Calculated properties

At the MACE-MPA-0 (machine-learned potential) level, Fe1 Ru1 S4 (space group P2/m, no. 10) shows a B0 of 174 GPa.

At the EAM (force field) level, Al1 Co1 Ni2 (space group R-3m, no. 166) (remark: doubtful: it relaxed to a cell whose proportions differ from the given one's by over 8%) shows a B0 of 110 GPa.

At the MACE-MPA-0 (machine-learned potential) level, O9 Sn1 Sr3 Zr2 (space group P4/mmm, no. 123) shows a B0 of 148 GPa.

At the PET-OMAD-S (machine-learned potential) level, Hf5 N7 Nb2 (space group C2/m, no. 12) shows a B0 of 256 GPa.

According to DFT-PBEsol, Sn3PbSeS3 (space group Imma) has a B0 of 60 GPa.

According to PET-OMat-S (machine-learned potential), hafnia (space group Fm-3m, no. 225) (lattice fixed to that of CeO2) has a B0 of 90 GPa. In the lab, unstrained HfO2 (PbCl2 type, Pnma) shows a bulk modulus of 340 GPa.

According to DFT-r2SCAN, Mo1 N2 Ti1 (space group P4/mmm, no. 123) has a B0 of 323 GPa.

According to MACE-MPA-0 (machine-learned potential), Co1 Ru2 Ta1 (space group P4/mmm, no. 123) has a B0 of 271 GPa.

At the WC level, wurtzite aluminum antimonide (space group P63mc, no. 186) shows a B0 of 55 GPa. As measured, AlSb (zincblende, F-43m) has a bulk modulus of 58.2 GPa.

At the PET-OMat-S (machine-learned potential) level, Al2 Ga1 Sb4 Tl1 (space group P-4m2, no. 115) shows a B0 of 41 GPa.

According to DFT-PBEsol, protactinium nitride (space group P63/mmc, no. 194) has a B0 of 205 GPa.

According to PET-OMAD-S (machine-learned potential), Ag3 In3 Sb1 Sn1 (space group Pm, no. 6) has a B0 of 58 GPa.

According to DFT-PBEsol, silver metasilicate (space group Pmmn, no. 59) has a B0 of 115 GPa.

At the optB88-vdW level, Re1 S2 Se2 W1 (space group P-6m2, no. 187) shows a B0 of 49 GPa.

At the PET-OMat-S+D3(BJ) (machine-learned potential) level, O5 Ti1 W1 (space group C2, no. 5) shows a B0 of 131 GPa.

According to EAM (force field), Ag1 Mo1 (space group R-3m, no. 166) has a B0 of 130 GPa.